DFT results

tetragonal YPd5Si in P4/mmm; r²SCAN; formation energy: -0.85 eV per atom
Sc3AlAsS3 in Immm; optB86b-vdW (remark: doubtful: it includes the strain energy of another functional's geometry); formation energy: -1.57 eV per atom
cubic ErMnCo4 in F-43m; r²SCAN; formation energy: -0.19 eV per atom
orthorhombic BaScAgTe3 in Cmcm; r2SCAN+D3(BJ)-ATM; formation energy: -1.36 eV per atom
orthorhombic La2YMg in Pmmm; AM05; formation energy: 0.00 eV per atom
orthorhombic ZnAsTe in Pmn2_1; r2SCAN+rVV10 (remark: doubtful: it includes the strain energy of another functional's geometry); formation energy: -0.06 eV per atom
Cu2ZnGeSe3Te in Cm; LAK (remark: doubtful: it includes the strain energy of another functional's geometry); formation energy: -0.40 eV per atom
cubic ZrCuAuZn in F-43m; MACE-MPA-0 (machine-learned potential); formation energy: -0.32 eV per atom